Computed values

| Formula | System | Theory | Remark | E_t − E_v (+2/0), a-InGa3Zn2O8 [eV] |
|---|---|---|---|---|
| Mg_Ga with added H near the a-HfO2/a-InGa3Zn2O8 interface | at a depth of 2.9 Å in amorphous InGa3Zn2O8 from interface 1 | TASK | one site in one model; the same calculation in HSE06 missed its lab check | 0.24 |
| near-interface oxygen vacancy in a-Al2O3/a-InGa3Zn2O8 | interface 1, depth 0.3 Å into a-InGa3Zn2O8, CN(Al) = 1, CN(Ga) = 1, CN(Zn) = 1 | TASK | one site in one model; the glass itself may hold the carrier; includes a wider rearrangement of the stack; not converged with the cell's size; a lower structure may be missing; the same calculation in HSE06 missed its lab check | 1.86 |